Simulation summary

r2SCAN+rVV10 predicts that Ni_6 cluster on α-cristobalite SiO$_2$(101) functionalized with F at 4.9 per nm² (remark: this method missed its lab check; reactions weren't searched for, so a lower one may exist) has a ΔE (surface-bond-breaking vs lowest-energy intact configuration) of -0.50 eV.
r2SCAN+rVV10 gives Mo_3 on bare Si(100)-p(2×2) with tilted (buckled) dimers (remark: this method missed its lab check; reactions weren't searched for, so a lower one may exist) a ΔE (surface-bond-breaking vs lowest-energy intact configuration) of -0.09 eV.